DFT results

## NaBN [Pma2]
r2SCAN+rVV10 results
net magnetic moment μ: 0.0 Bohr magnetons per atom

## As₅Te₇I [No. 8]
r2SCAN+D4 results
net magnetic moment μ: 0.0 Bohr magnetons per atom

## Zr₅Sn [No. 65]
r²SCAN results
net magnetic moment μ: 0.0 Bohr magnetons per atom

## Ga3SbP2 [Cc]
HSE results
net magnetic moment μ: 0.0 Bohr magnetons per atom

## ThPdBi [No. 216]
r2SCAN+rVV10 results
net magnetic moment μ: 0.0 Bohr magnetons per atom

## Li₅AgAs₂ [No. 166]
HSE results
net magnetic moment μ: 0.0 Bohr magnetons per atom

## BaCu2SnS4 [P3121]
r²SCAN results
net magnetic moment μ: 0.0 Bohr magnetons per atom

## CeYN₂ [No. 141]
r²SCAN results
remark: the magnetic order is undecided
net magnetic moment μ: 0.0 Bohr magnetons per atom

## KMgAs [No. 129]
r2SCAN+rVV10 results
net magnetic moment μ: 0.0 Bohr magnetons per atom

## D022 zirconium trialuminide [No. 139]
r²SCAN results
net magnetic moment μ: 0.0 Bohr magnetons per atom

## YHCl [No. 166]
r2SCAN+rVV10 results
net magnetic moment μ: 0.0 Bohr magnetons per atom

## beta-molybdenum diboride
r²SCAN results
net magnetic moment μ: 0.0 Bohr magnetons per atom

## Dy₂Rh₂CuBi₂ [No. 115]
GGA-PBEsol results
remark: 4f moments left out
net magnetic moment μ: 0.0 Bohr magnetons per atom

## ordered YSn₀.₇₅Si₀.₂₅ [No. 38]
r²SCAN results
net magnetic moment μ: 0.0 Bohr magnetons per atom

## Ca4Tl3H2 [I4/mmm]
r2SCAN+rVV10 results
net magnetic moment μ: 0.0 Bohr magnetons per atom

## TeSeO4 [Ima2]
r²SCAN results
net magnetic moment μ: 0.0 Bohr magnetons per atom